DFT-LDA predicts that a S_Cl center (site 1 of 2) in α-molybdenum(III) chloride (site fraction 1/24) has a total spin magnetic moment of the cell of 1 Bohr magnetons and a largest atomic spin magnetic moment of 1.151 Bohr magnetons.